{"formula": "LaPd2Ga2", "sg": "P4/nmm", "case": "neutral vacancy on the La sublattice (V_La), in the lanthanum-rich limit", "xc": "r²SCAN", "remark": "ends as another defect, in which one Pd atom has left its own site and ends 1.2 Å from the empty one", "formation energy E_f [eV]": 3.95}